Computed values

| formula | symmetry | functional | remark | incompressibility [GPa] | experiment |
|---|---|---|---|---|---|
| CoPt | Pm$\bar{3}$m | EAM (force field) | doubtful: the cell is unstable against strain in DFT | 233 | - |
| InN (indium nitride) | - | DFT-PBEsol | - | 136 | bulk modulus 125.5 GPa (wurtzite, X-ray diffraction) |
| MgAlSe$_{2}$I | P2/m | DFT-PBEsol | - | 34 | - |
| InAlB$_{2}$N$_{4}$ | R3m | DFT-PBEsol | - | 217 | - |